DFT results

Calculations on a free-standing 0.77 nm thick (111) film of RhAl in Pm-3m (9 atomic layers, both faces Al-terminated) with PBEsol on rescaled r2SCAN geometries (remark: not checked against measurements) yield an energy per atom relative to the bulk crystal at 0 K (excess atoms referenced to Al metal) of 0.356 eV atom⁻¹ and a surface energy per nominal area at 0 K (excess atoms referenced to Al metal) of 1.68 J m⁻².
With PBEsol on rescaled r2SCAN geometries, we obtain for a freestanding (111) thin film (t = 3.06 nm) of NiAl in Pm3̄m, no. 221 (37-layer slab, Al-terminated on both sides) (remark: not checked against measurements) an energy per atom relative to the bulk crystal at 0 K (excess atoms referenced to Al metal) of 0.079 eV atom⁻¹ and a surface energy per nominal area at 0 K (excess atoms referenced to Al metal) of 1.66 J m⁻².
Calculations on a freestanding nanowire (growth direction [100], diameter 0.46 nm) of Al₃Ti in I4/mmm, no. 139 (D022 structure, 4 atoms per repeat, as Al3Ti) with PBEsol on rescaled r2SCAN geometries (remark: not checked against measurements) yield a formation energy per atom relative to the parent bulk crystal at 0 K of 1.843 eV atom⁻¹ and an excess energy normalized by the nominal surface area at 0 K of 2.16 J m⁻².
With RPBE on rescaled r2SCAN geometries, we obtain for a freestanding (010) thin film (t = 1.84 nm) of NiSi in Pnma, no. 62 (thickness of 11 atomic planes) (remark: not checked against measurements) a formation energy per atom relative to the parent bulk crystal at 0 K of 0.137 eV atom⁻¹ and an excess energy normalized by the nominal surface area at 0 K of 1.64 J m⁻².
Calculations on a freestanding (110) thin film (t = 0.71 nm) of Al in Fm3̄m, no. 225 (thickness of 5 atomic planes) with RPBE on rescaled r2SCAN geometries (remark: not checked against measurements) yield a formation energy per atom relative to the parent bulk crystal at 0 K of 0.255 eV atom⁻¹ and an excess energy normalized by the nominal surface area at 0 K of 0.87 J m⁻².
With RPBE on rescaled r2SCAN geometries, we obtain for a freestanding (110) thin film (t = 1.9 nm) of RuAl in Pm3̄m, no. 221 (thickness of 9 atomic planes) (remark: not checked against measurements) a formation energy per atom relative to the parent bulk crystal at 0 K of 0.186 eV atom⁻¹ and an excess energy normalized by the nominal surface area at 0 K of 2.08 J m⁻².
With PBEsol on rescaled r2SCAN geometries, we obtain for a freestanding nanowire (growth direction [111], diameter 0.77 nm) of Au in Fm3̄m, no. 225 (19 atoms in one repeat length) (remark: not checked against measurements; partly reconstructed from the ideal cut) a formation energy per atom relative to the parent bulk crystal at 0 K of 0.732 eV atom⁻¹ and an excess energy normalized by the nominal surface area at 0 K of 1.32 J m⁻².
With DFT-r2SCAN, we obtain for a free-standing 0.47 nm thick (100) film of Mo in Im-3m (3 atomic layers) (remark: not checked against measurements; magnetic here, unlike the bulk, perhaps spuriously) a formation energy per atom relative to the parent bulk crystal at 0 K of 1.491 eV atom⁻¹ and an excess energy normalized by the nominal surface area at 0 K of 3.60 J m⁻².
Calculations on a freestanding (111) thin film (t = 0.93 nm) of NiSi₂ in Fm3̄m, no. 225 (atomic layers: 9, termination: Si on Ni (both surfaces), as-cut outer layer spacing: 0.78 Å) with RPBE on rescaled r2SCAN geometries (remark: not checked against measurements) yield a formation energy per atom relative to the parent bulk crystal at 0 K of 0.158 eV atom⁻¹ and an excess energy normalized by the nominal surface area at 0 K of 0.88 J m⁻².
With DFT-r2SCAN, we obtain for a free-standing 0.65 nm diameter [001] nanowire of CuAl2 in I4/mcm (11 atoms per repeat, as Al7Cu4) (remark: not checked against measurements; partly reconstructed from the ideal cut) an energy per atom relative to the bulk crystal at 0 K (excess atoms referenced to Cu metal) of 0.814 eV atom⁻¹ and a surface energy per nominal area at 0 K (excess atoms referenced to Cu metal) of 1.47 J m⁻².
Calculations on a freestanding nanowire (growth direction [100], diameter 1.21 nm) of CoSi in P2₁3, no. 198 (48-atom Co₂₄Si₂₄ repeat unit) with RPBE on rescaled r2SCAN geometries (remark: not checked against measurements) yield a formation energy per atom relative to the parent bulk crystal at 0 K of 0.436 eV atom⁻¹ and an excess energy normalized by the nominal surface area at 0 K of 1.95 J m⁻².
Calculations on a freestanding (0001) thin film (t = 4.93 nm) of MoP in P6̄m2, no. 187 (31-layer slab, Mo-terminated on both sides) with RPBE on rescaled r2SCAN geometries (remark: not checked against measurements) yield an energy per atom relative to the bulk crystal at 0 K (excess atoms referenced to Mo metal) of 0.108 eV atom⁻¹ and a surface energy per nominal area at 0 K (excess atoms referenced to Mo metal) of 2.93 J m⁻².
With DFT-PBEsol, we obtain for a freestanding nanowire (growth direction [101̄0], diameter 0.43 nm) of Co in P6₃/mmc, no. 194 (6 atoms in one repeat length) (remark: not checked against measurements) a formation energy per atom relative to the parent bulk crystal at 0 K of 1.868 eV atom⁻¹ and an excess energy normalized by the nominal surface area at 0 K of 3.12 J m⁻².
Calculations on a freestanding nanowire (growth direction [101̄0], diameter 0.57 nm) of TaN in P6̄m2, no. 187 (12-atom Ta₆N₆ repeat unit) with PBEsol on rescaled r2SCAN geometries (remark: not checked against measurements; run without spin, though it may be magnetic) yield a formation energy per atom relative to the parent bulk crystal at 0 K of 1.673 eV atom⁻¹ and an excess energy normalized by the nominal surface area at 0 K of 3.57 J m⁻².
With PBEsol on rescaled r2SCAN geometries, we obtain for a freestanding (100) thin film (t = 1.07 nm) of Cu in Fm3̄m, no. 225 (thickness of 6 atomic planes) (remark: not checked against measurements) a formation energy per atom relative to the parent bulk crystal at 0 K of 0.235 eV atom⁻¹ and an excess energy normalized by the nominal surface area at 0 K of 1.78 J m⁻².
With RPBE on rescaled r2SCAN geometries, we obtain for a free-standing 1.24 nm diameter [111] nanowire of Ta in Im-3m (19 atoms per repeat) (remark: not checked against measurements) a formation energy per atom relative to the parent bulk crystal at 0 K of 0.876 eV atom⁻¹ and an excess energy normalized by the nominal surface area at 0 K of 2.35 J m⁻².